{"compound": "SnMgN2", "space_group": "No. 160", "method": "PET-OMAD-S (machine-learned potential)", "elastic constant C44 [GPa]": 45.48}
{"compound": "Au6PdPt", "space_group": "No. 123", "method": "EAM (force field)", "elastic constant C44 [GPa]": 47.97}
{"compound": "InBSb2", "space_group": "P3m1", "method": "PET-OMat-S (machine-learned potential)", "elastic constant C44 [GPa]": 18.74}
{"compound": "V5CN4", "space_group": "No. 87", "method": "PET-OMat-S (machine-learned potential)", "elastic constant C44 [GPa]": 139.1, "Poisson's ratio (Hill average)": 0.291, "longitudinal speed of sound in a polycrystal [km/s]": 8.961, "transverse speed of sound in a polycrystal [km/s]": 4.868, "elastic Debye temperature [K]": 782.5}